First-principles data

Task: estimate the HSE06+D3(BJ) result for (V_O + N) near the interface of monolayer WS2 with an overlying amorphous HfO2 film (depth in a-HfO2 = 1.1 Å, relative to interface 1) (remark: one site in one model; shallow levels aren't counted; the defect moves or rebonds away from this site; a more oxidized form may be more stable).
Answer: most stable charge state for EF at the valence band maximum of monolayer WS2 3 e and most stable charge state for EF at the CBM of single-layer WS2 -1 e